First-principles data

* amorphous Si2N2O, one H2 molecule, at one cell's lowest site, centred 3.18 Å from the nearest atom of the undisturbed glass, closest contact H to O 2.82 Å, at rest: r2SCAN+rVV10 (remark: a learned potential made the glass) molecular Bader charge 0.00 e, intramolecular bond length 0.748 Å, largest atomic displacement u$_{max}$ (glass atoms only) 0.00 Å, glass strain energy 0.00 eV
* gaseous HfCpF2, name: (cyclopentadienyl)difluorohafnium: ωB97X-D3(BJ) distance from the Hf centre to the nearest ligand C atom 2.455 Å, maximum Hf–C distance (central atom to ligand) 2.508 Å, distance from the hafnium centre to a ligand fluorine atom 1.928 Å, θ(Cp-Hf-F) 123 °, ∠F–Hf–F 114 °
* C on B's site beside C on N's site in free-standing monolayer h-BN: rev-vdW-DF2 (remark: not checked against measurements) complex binding energy (positive = bound) for neutral defects 4.00 eV
* pristine W(110), bis(cyclopentadienyl)dimethylhafnium adsorbed on a full inhibitor layer of aniline (bound by aniline → C6H6N* + ½ H2; 2.0 per nm²), 1.48 nm² supercell: transition-state theory on r2SCAN+rVV10 (remark: not checked against measurements; with estimated vibrations) E$_{a}$(molecular desorption, 250 °C) in the Arrhenius rate law 0.88 eV, log10 A (s⁻¹), molecular desorption, 250 °C 17.8, 150 °C rate constant for desorption as the intact molecule, as log10(k/s⁻¹) 7.2, 250 °C rate constant for desorption as the intact molecule, as log10(k/s⁻¹) 9.3, 350 °C rate constant for desorption as the intact molecule, as log10(k/s⁻¹) 10.6
* low-density amorphous structure of InGaZnO$_{4}$ at 4.75 grams per cubic centimetre, In atom (bonded to 5 O at 2.04 to 2.29 Å), quenched sample no. 7, free of defects: HSE06 on r2SCAN geometries (remark: such values missed their lab check, which had only other elements; a learned potential made the glass; the sign means little, as η is near 1) ¹¹⁵In quadrupolar coupling constant C_Q 169 MHz
* wurtzite AlN with Sc on 4.17% of the cation sites, stress-free, one quasi-random Al46Sc2N48 cell, uniform polarization reversal through the layered hexagonal structure: DFT (LDA) (remark: the same calculation in r2SCAN+rVV10 missed its lab check; real films switch at far lower fields) intrinsic E$_{c}$ from the steepest slope of the path (forward) 25.3 MV/cm, intrinsic coercive field from the maximum slope of the switching path, backward 25.4 MV/cm
* amorphous SiO2 with 4.1 OH per nm², reaction O-H* + Hf(OtBu)4 → O-Hf(OtBu)3* + tBuOH (Hf(OtBu)4 = tetrakis(tert-butoxo)hafnium) at a full inhibitor layer of bis(dimethylamino)dimethylsilane (bound by SiMe2(NMe2)2 + H* → SiC4H12N* + C2H7N; 2.1 per nm²), 1.45 nm² cell, gas at 10 Pa: transition-state theory on rev-vdW-DF2//r2SCAN+rVV10 (remark: not checked against measurements; crowded by its periodic images; one patch of a glass that a learned potential made; the slab has a lower form; with estimated vibrations) common logarithm of the net per-site reaction rate in s⁻¹ at 150 °C, competition from other reactions ignored -18.6, common logarithm of the net per-site reaction rate in s⁻¹ at 250 °C, competition from other reactions ignored -16.2, common logarithm of the net per-site reaction rate in s⁻¹ at 350 °C, competition from other reactions ignored -14.6
* Si₂O≡Si• centre near the interface of SiO$_{2}$ on Si$_{0.75}$Ge$_{0.25}$(001) pseudomorphically strained to Si, 0.7 Å into the Si0.75Ge0.25 from interface 2, total charge 0, reaction: Si• + H2O → Si-OH + H: HISS + transition-state theory with a kT/h prefactor (remark: one path at one site in one model; the released atom ends up bonded, not free; an end point may not be fully relaxed; more than one step, with one saddle converged; not checked against measurements) log10 of the reverse-reaction rate per second with zero-point vibrational energy correction, 125 °C -3.8, log10 of the reverse-reaction rate per second with zero-point vibrational energy correction, 400 °C 3.3
* HF-mediated Si–Sn bond scission in the SiGeSn model cluster SiH$_{2}$(OH)-SnH$_{3}$ in water, associative attack at 1 molar etchant, with 3 more water molecules included explicitly: ωB97M-V/SMD//B3LYP-D4 (remark: this method missed its lab check) E$_{elec}$(RC) rel. to isolated reactants -30.7 kJ/mol, ΔE$_{el}$(separated reactants → TS1, Si–F formation + 2 H transfers) -0.8 kJ/mol, electronic energy of adduct IM1 with respect to the separated reactants -6.1 kJ/mol, ΔE$_{elec}$ of transition state TS2 (2-fold H transfer) vs. separated reactants -4.6 kJ/mol, electronic energy of the second intermediate (adduct) relative to the isolated reactants -48.5 kJ/mol, electronic energy of transition state 3, where the silicon–tin bond breaks and hydrogen is transferred, relative to infinitely separated reactants -4.1 kJ/mol
* neutral Be atom interacting with a neutral Ca atom in vacuum, state: lowest found, energy reference: free atoms: scalar-relativistic LDA (remark: not checked against measurements) two-body interaction energy at 0.3 Å separation 849.1 eV, two-body interaction energy at 0.35 Å separation 589.7 eV, two-body interaction energy at 0.4 Å separation 423.0 eV, two-body interaction energy at 0.45 Å separation 313.8 eV, two-body interaction energy at 0.5 Å separation 240.2 eV, two-body interaction energy at 0.6 Å separation 151.3 eV
* ligand-exchange equilibrium [WO$_{2}$(OH)$_{2}$(H$_{2}$O)$_{2}$] + H$_{4}$SiO$_{4}$ ⇌ [WO$_{2}$(H$_{3}$SiO$_{4}$)(OH)(H$_{2}$O)$_{2}$] + H$_{2}$O in water, ligand, in any protonation state: silicate: r2SCAN-D4/SMD//B3LYP-D4 with 12 explicit outer waters (remark: not checked against measurements, and ωB97M-V/SMD's mean absolute error on binding constants is 1.8 log units) log K$_{eq}$ at 25 °C -0.3
* aqueous Si(OH)$_{3}$-OSiH$_{3}$ + F⁻ reaction (Si–O cleavage, SiO$_{2}$ cluster model), associative attack at 1 molar etchant, with 2 more water molecules included explicitly: r2SCAN-D4/SMD//B3LYP-D4 (remark: this method missed its lab check) effective activation Gibbs energy at 25 °C (maximum rise above the lowest preceding minimum, reactants included) 45.9 kJ/mol, lg(k/s⁻¹) per bond from Eyring theory at 25 °C and c(etchant) = 1 mol/L 4.8
* CO on 2×1-reconstructed Si$_{0.5}$Ge$_{0.5}$(100) with both atoms of each dimer capped by one H, coverage 0.82 per nm², reacted: its C on 1 Ge and 1 Si, inserted into a surface bond, and in the surface 1 Ge-Si bond opened: rev-vdW-DF2//r2SCAN+rVV10 (remark: not checked against measurements; one random arrangement of the alloy; other products may be lower) adsorption energy with surface reaction, referenced to the gas-phase molecule (exothermic negative) -0.25 eV
* amorphous In-Ga-Zn oxide (In:Ga:Zn = 3:2:1), O atom (bonded to 3 In and 1 Zn; 2.99 Å from the defect) at an O vacancy (charge +2; the missing O was bonded to 2 In and 1 Ga; nearest metals In at 2.2 Å, Ga at 2.3 Å, In at 2.6 Å, In at 3.0 Å and Ga at 3.4 Å): LAK on r2SCAN geometries (remark: such values missed their lab check; a learned potential made the glass) C_Q(¹⁷O) 2.64 MHz
* amorphous-like RuO$_{2}$ layer on Ru(0001) with 3.8 surface OH per nm² (modelling Ru's native oxide), reaction [C4H9S]* + Ru(tmm)(CO)3 → [C4H9S]Ru(tmm)(CO)2* + CO (Ru(tmm)(CO)3 = tricarbonyl(trimethylenemethane)ruthenium) at a full inhibitor layer of butanethiol (bound by BuSH + OH* → C4H9S* + H2O; 3.8 per nm²), 1.57 nm² slab cell, gas phase at 10 Pa: transition-state theory on r2SCAN+rVV10 (remark: not checked against measurements; one patch of a glass that a learned potential made; with estimated vibrations) common logarithm of the net per-site reaction rate in s⁻¹ at 150 °C, competition from other reactions ignored -17.6, common logarithm of the net per-site reaction rate in s⁻¹ at 250 °C, competition from other reactions ignored -14.4, common logarithm of the net per-site reaction rate in s⁻¹ at 350 °C, competition from other reactions ignored -12.3
* CF$_{4}$(ads) → CF$_{3}$(ads) + F(ads) on the Ru(0001) surface: RPBE//rev-vdW-DF2 activation energy from the adsorbed reactant 1.77 eV, E$_{TS}$ − E(gas-phase reactant) 1.85 eV